First-principles data

Q: What does PBE+U give for Ba2ZrTiO6 (space group Fm-3m) (remark: doubtful: it includes the strain energy of another functional's geometry)?
A: The energy relative to the composition-weighted average of BaTiO3 and BaZrO3 in their Pm-3m forms is -5.352 meV atom⁻¹.